First-principles data

Crystal  Symmetry  Functional  Remark  ΔH_mix relative to LaCu2O4 (I41/a) and YCu2O4 (I41/a) [meV atom⁻¹]
LaYCu4O8  #82  optPBE-vdW  doubtful: it includes the strain energy of another functional's geometry  2.383